## initially bare α-quartz SiO2(0001), closed by siloxane bridges, after replacing 1.4 O per nm² by S, reaction O(surface) + H2S(g) → S(surface) + H2O(g), 1.44 nm² supercell
RPBE//r²SCAN+rVV10 results
remark: not checked against measurements
mean energy change of the reaction on going from zero to this coverage: 1.63 eV
mean differential reaction energy over the coverage step from 0.7 per nm² to this coverage: 1.61 eV

## ring fragment cyclo[CH₂CH₂CH₂CHCH] on Al-terminated D0_23-ZrAl₃(110)
rev-vdW-DF2 results
ΔE_ZPE,ads: 0 eV
net QTAIM charge on the adsorbate: -1.35 e
adsorption-induced work function change at a coverage of one adsorbate per 1.47 nm²: 0.10 eV
highest-frequency harmonic mode of the adsorbate: 2977 cm⁻¹

## wurtzite Al0.75Sc0.25N with Ca on 4.17% of the cation sites and O on 4.17% of the anion sites, stress-free, one quasi-random Al34Sc12Ca2N46O2 cell, lowest unconstrained path found for polarization reversal in 48 formula units
r²SCAN+rVV10 results
transition-state cell volume normalised by the number of cation sites: 23.08 Å³
ratio of lattice constants c/a at the transition state: 1.523
calculated electronic band gap (at the transition state): 3.29 eV

## vacancy-compensated Gd-doped Pca2₁ HfO₂, Gd on 6.25% of cation sites and vacancies on 1.56% of O sites, (111) film, 0% biaxial strain, Hf₃₀Gd₂O₆₃ SQS cell, homogeneous polarization switching with polar and spacer layers interchanged
r²SCAN results
remark: the same calculation in r2SCAN+rVV10 missed its lab check; real films switch at far lower fields
intrinsic coercive field from the maximum slope of the switching path, forward: 14.3 MV/cm
intrinsic coercive field from the maximum slope of the switching path, backward: 10.5 MV/cm

## gas-phase dissociative electron attachment e⁻ + SeCl(NEt2) → SeCl + NEt2⁻
CCSD(T)//ωB97X-D3(BJ) results
remark: not checked against measurements
thermochemical onset at 0 K: 1.65 eV

## reaction MoH2(EtCp)2* + H* → MoH(EtCp)2* + H2* on Mo(110) precovered with 9.1 H per nm², supercell area of 1.75 nm²
harmonic transition-state theory on r²SCAN+rVV10//rev-vdW-DF2 results
remark: the same calculation in rev-vdW-DF2 missed its lab check on clean surfaces' barriers; an adsorbate's ring lies on the surface, and has nearly left its metal; the barrier may be too high, as the path starts above the reactants' lowest state; may be too fast, as any rise to the separated fragments isn't counted
log10 of the forward rate constant in site⁻¹ s⁻¹ at 200 °C and unit coverages: -15.0
log10 of the forward rate constant in site⁻¹ s⁻¹ at 300 °C and unit coverages: -10.1
log10 of the forward rate constant in site⁻¹ s⁻¹ at 400 °C and unit coverages: -6.6

## ordered Hf₀.₅Zr₀.₅O₂ (No. 7), substitutional Ag on the Hf site (AgHf), spin-polarized, total moment 2 μB at charge state +1 and 1 μB at charge state 0, not the lowest-energy structure but a metastable one at charge state 0
DD-r²SCAN results
remark: the same atoms are lower as another defect; the host itself traps this carrier about as well
trap level E_t − E_v (1+/0): 0.98 eV
trap depth E_c − E_t (1+/0): 5.35 eV

## diamond-cubic Ge (No. 227), Bi-vacancy complex (VGe–BiGe), at the measured lattice, charge -2, spin 1/2, about Cs symmetry, nucleus: Bi with 4 Ge at 2.73 to 3.20 Å, part of the defect, 3.29 Å from the atom with the most spin
PBEsol on HSE06 geometries results
remark: probably depends on the cell's size; sensitive to the k-mesh; the isotropic part lacks core polarization
Fermi contact hyperfine coupling of ²⁰⁹Bi: -32.1 MHz
anisotropic ²⁰⁹Bi hyperfine constant b (A∥ = a + 2b): -1.17 MHz